First-principles data

Crystal, Symmetry, System, Functional, Remark, ω_max(Γ) [cm^-1]
ordered Sn0.5Si0.5O2, Cmmm, +1.6% biaxial strain in the (001) plane, PBEsol, without LO-TO splitting, 796
Zr2Ta, P3m1, -, EAM (force field), without LO-TO splitting, 204
HfNb3N4, R-3m, -, PET-MAD-S 1.6 (machine-learned potential), without LO-TO splitting, 506
MnCoPtNi, Pmmm, -, SevenNet-0 (machine-learned potential), without LO-TO splitting, 208
Mn3CuO4, R-3m, -, MACE-MPA-0 (machine-learned potential), without LO-TO splitting, 434
WS2, -, "sheet, +4.5% uniaxial strain along a shortest lattice vector, other dimensions held", MACE-MPA-0 (machine-learned potential), without LO-TO splitting, 407
Ga3AlAs4, P-4m2, +2% biaxial strain in the (001) plane, PBE, without LO-TO splitting, 353
Cs2PbCdBr6, Pmm2, -, SevenNet-l3i5 (machine-learned potential), without LO-TO splitting, 149